formula & space group & system & functional & DOS near E_F (about ±0.4 eV) [states/eV per atom] \\
\hline
anti-ThCr2Si2-type BiLa2O2 & - & O-site H (H_O), 1-in-10 replacement & PBEsol & 0.180 \\
intermetallic BaGa4 & I4/mmm, tetragonal & Ba-site Sr (Sr_Ba), 1-in-5 replacement & PBEsol & 0.256 \\
tungsten diphosphide & C2/m, monoclinic & W-site Ir (Ir_W), 1-in-12 replacement & r²SCAN+SOC & 0.274 \\
lanthanum palladium silicide (La2PdSi3) & Fmmm, orthorhombic & neutral La vacancy (V_La) (next to 4 Pd and 8 Si), supercell of 24 atoms & HISS & 0.276 \\